With DFT-PBEsol, we obtain for a bismuth-on-tin substitution in La6Sn2NO (Fm-3m) (substitution level 1/8) an energy of substitution of 0.04 eV.

With DFT-r2SCAN, we obtain for In substituting for Si in Co2ZrSi2 (I4/mmm) (1 in 10) an energy of substitution of 3.05 eV.

With r²SCAN+rVV10, we obtain for Si substituting for Bi (3-fold site) in laitakarite (Bi4Se3) (R-3m) (1 in 16) an energy of substitution of 1.37 eV.

Calculations on a phosphorus-on-arsenic substitution in VMn2As (Fm-3m) (substitution level 1/8) with DFT-r2SCAN yield an energy of substitution of -0.99 eV.

With mBEEF, we obtain for a hafnium-on-tantalum substitution (site 2 of 2) in Ta3Ti2VC6 (P-1) (substitution level 1/6) (remark: doubtful: it includes the strain energy of another functional's geometry) an energy of substitution of -0.69 eV.

Calculations on V substituting for Ti (site 2 of 2) in CaTi3Bi4 (Fmmm) (1 in 12) with DFT-PBEsol yield an energy of substitution of 0.94 eV.

With optB88-vdW, we obtain for a lead-on-lithium substitution in LiCd2GaSe4 (I-4) (substitution level 1/4) (remark: doubtful: it includes the strain energy of another functional's geometry) an energy of substitution of 2.95 eV.

With DFT (LDA), we obtain for a nitrogen-on-oxygen substitution in SrCu7O12 (Im-3) (substitution level 1/24) (remark: doubtful: it includes the strain energy of another functional's geometry) an energy of substitution of 3.15 eV.